Compound	Case	Functional	Remark	Result
Si<sub>0.5</sub>Ge<sub>0.5</sub>(100)-(2×1), with one Cl on each dimer atom	etch step (*Ge)(*GeCl)(*Si)SiCl + Cl2(g) → (*Ge)(*GeCl)SiCl2 + *SiCl (Cl2 breaking the Si-Si back bond), cell area 1.22 nm²	RPBE//r²SCAN+rVV10	not checked against measurements; one random arrangement of the alloy	adsorption energy before reaction (negative if bound) 0.12 eV; reaction energy from the separated reactants to the product -0.43 eV
otherwise Cl-covered Si(001)-2×1	reaction SiHCl3(g) → SiHCl2* + Cl* (dissociative adsorption) at the two atoms of one dimer (bare Si and bare Si), 2.36 nm² cell	r²SCAN+rVV10	not checked against measurements	adsorption energy before reaction (negative if bound) -0.60 eV; reaction energy relative to the separated reactants -2.16 eV
(101)-oriented α-cristobalite SiO<sub>2</sub> with 4.9 single surface silanol groups per square nanometer	etch step (*O)3Si(CF3) + H2O(g) → (*O)2Si(CF3)(OH) + *OH (H2O breaking the Si-O back bond), in-plane cell area of 1.63 nm²	r²SCAN+rVV10	not checked against measurements	reactant adsorption energy (negative if bound) -0.60 eV; reaction energy from separated reactants to product -0.09 eV; reaction energy from separated reactants to product at the most favorable site found -0.21 eV